CoFeS2 (space group R3m) by r²SCAN → mass density 4.06 g/cm³, formation energy with respect to competing phases 27 meV per atom, cohesive energy Ec 4.33 eV per atom
KSi2N3 (space group Cmc21) by r²SCAN → r2SCAN-calculated ε_inf 4.18